[GGA-PBEsol] BaCu [P63/mmc]: resistivity at 300 K = 25.8 μΩ cm
[r²SCAN] SrNiSi3 [I4mm]: resistivity at 300 K = 19.9 μΩ cm
[r²SCAN] Ba4InSn3 [Pmm2]: resistivity at 300 K = 91.6 μΩ cm
[r²SCAN] BaAuSi [P-6m2]: resistivity at 300 K = 39.2 μΩ cm
[GGA-PBEsol] KSr2Cu2Cl2 [P-6m2]: resistivity at 300 K = 24.1 μΩ cm
[r²SCAN] Ca2Pt2Cd [Immm]: resistivity at 300 K = 10.8 μΩ cm
[r²SCAN] CaPtBi [F-43m]: resistivity at 300 K = 35.1 μΩ cm
[GGA-PBEsol] PdPtCu2 [P-6m2]: resistivity at 300 K = 3.5 μΩ cm
[r²SCAN] Y4SiAs3 [Pm-3m]: resistivity at 300 K = 22.7 μΩ cm
[GGA-PBEsol] CaCu2Si2 [I4/mmm]: resistivity at 300 K = 8.4 μΩ cm
[r²SCAN] Y2P [R-3m]: resistivity at 300 K = 37.9 μΩ cm
[r²SCAN] LiRhPdGe [F-43m]: resistivity at 300 K = 9.1 μΩ cm
[GGA-PBEsol] Zr2SiSb3 [P-4m2]: resistivity at 300 K = 26.7 μΩ cm
[GGA-PBEsol] SrRuBH [P4/nmm]: resistivity at 300 K = 87.3 μΩ cm
[r²SCAN] LiTh2AlSi2 [P-6m2]: resistivity at 300 K = 24.7 μΩ cm
[r²SCAN] LiCaGa3 [R-3m]: resistivity at 300 K = 59.1 μΩ cm